Computed values

Calculations on the strontium indium gallium oxide Sr2InGaO5 (Ima2) with GGA-PBEsol yield an average volume per atom of 15 A^3/atom.
With SOGGA, we obtain for Ru4Al (I4/m) an average volume per atom of 13 A^3/atom.
With GGA-PBEsol, we obtain for ordered Hf2NiAs0.75P0.25 (Cm) an average volume per atom of 16 A^3/atom.
With GGA-PBEsol, we obtain for NbRhAs (Pnma) an average volume per atom of 15 A^3/atom.
Calculations on Cs2SnBrI3 (Immm) with r²SCAN yield an average volume per atom of 50 A^3/atom.
With MACE-MPA-0 (machine-learned potential), we obtain for Zr5SeS3 (Cm) an average volume per atom of 21 A^3/atom.
With r²SCAN, we obtain for Mg2ScCd (I4/mmm) an average volume per atom of 22 A^3/atom.
Calculations on Hf4CoZn intermetallic (P4/mmm) with r²SCAN yield an average volume per atom of 19 A^3/atom.